DFT results

formula & space group & system & functional & result \\
\hline
tetragonal Ta3ZrSi4Te4 & I4mm & (001)-plane biaxial strain: +2.4%, cell clamped out of plane & r2SCAN+D3(BJ) & mean distance to the nearest neighbour 2.713 Å; shortest distance from Zr to its first shell of neighbours 2.765 Å; longest distance from Zr to its first shell of neighbours 2.899 Å \\
triclinic LaSeO3F & P-1 & -4.5% strain along the [001] axis, no transverse cell relaxation & r2SCAN meta-GGA & mean distance to the nearest neighbour 1.909 Å; shortest distance from F to its first shell of neighbours 2.346 Å; longest distance from F to its first shell of neighbours 2.370 Å \\
rhombohedral Zr2GeC & R3m & constrained to the Ti2GeC lattice & r2SCAN meta-GGA & mean distance to the nearest neighbour 2.298 Å; mean distance from the Zr site to its 3 nearest neighbours 2.175 Å \\
tetragonal CuAuZn2 & P4/mmm & constrained to the Pt2AuCu lattice & r2SCAN meta-GGA & mean distance to the nearest neighbour 2.662 Å; mean distance from the Zn site to its 12 nearest neighbours 2.764 Å \\
BaCaBiAsO6 & R3 & on the lattice of BaCaBiSbO6 & r2SCAN meta-GGA & mean distance to the nearest neighbour 2.068 Å; mean distance from the As site to its 6 nearest neighbours 1.911 Å \\
tetragonal RbKCs2Se2 & P-4m2 & constrained to the Cs2KRbTe2 lattice & r2SCAN meta-GGA & mean distance to the nearest neighbour 3.764 Å; mean distance from the Se site to its 8 nearest neighbours 3.770 Å \\
trigonal WTaS3Te & P3m1 & +3% strain along the [1-100] axis, no transverse cell relaxation & r2SCAN+D3(BJ) & mean distance to the nearest neighbour 2.496 Å; shortest distance from Ta to its first shell of neighbours 2.473 Å; longest distance from Ta to its first shell of neighbours 2.500 Å \\
trigonal BiSrCsBr6 & P312 & (11-20)-plane biaxial strain: +1.6%, cell clamped out of plane & r2SCAN meta-GGA & mean distance to the nearest neighbour 2.997 Å; shortest distance from Sr to its first shell of neighbours 3.065 Å; longest distance from Sr to its first shell of neighbours 3.068 Å \\
orthorhombic AlPd2La & Pmmn & constrained to the SrPd2Al lattice & r2SCAN meta-GGA & mean distance to the nearest neighbour 2.715 Å; mean distance from the La site to its 14 nearest neighbours 3.423 Å \\
orthorhombic Al3GaP3Sb & Pmm2 & constrained to the GaAl3P3As lattice & r2SCAN meta-GGA & mean distance to the nearest neighbour 2.368 Å; mean distance from the Sb site to its 4 nearest neighbours 2.544 Å \\
Sc2InGaN4 & P2/m & +2.4% biaxial strain in the (001) plane, other dimensions held & r2SCAN meta-GGA & mean distance to the nearest neighbour 2.260 Å; shortest distance from Sc to its first shell of neighbours 2.243 Å; longest distance from Sc to its first shell of neighbours 2.305 Å \\
ZnGeN2 & R-3m & +2% biaxial strain in the (10-10) plane, other dimensions held & r2SCAN meta-GGA & mean distance to the nearest neighbour 2.085 Å; shortest distance from Ge to its first shell of neighbours 2.029 Å; longest distance from Ge to its first shell of neighbours 2.062 Å \\
cubic ZnCuMgAu & F-43m & constrained to the AuAgCuZn lattice & r2SCAN meta-GGA & mean distance to the nearest neighbour 2.686 Å; mean distance from the Mg site to its 8 nearest neighbours 2.686 Å \\
trigonal Ag2CaSeTe & P3m1 & constrained to the SrAg2SeTe lattice & HSE06 hybrid DFT & mean distance to the nearest neighbour 2.892 Å; mean distance from the Ca site to its 12 nearest neighbours 3.551 Å \\
GaCl & C2/m & +3.6% shear strain between [100] and [010] & HSE06+D3 & mean distance to the nearest neighbour 2.407 Å; shortest distance from Cl to its first shell of neighbours 2.407 Å; longest distance from Cl to its first shell of neighbours 2.408 Å \\
tetragonal InSc2LaN4 & I4/mmm & constrained to the YSc2InN4 lattice & r2SCAN meta-GGA & mean distance to the nearest neighbour 2.282 Å; mean distance from the La site to its 6 nearest neighbours 2.363 Å \\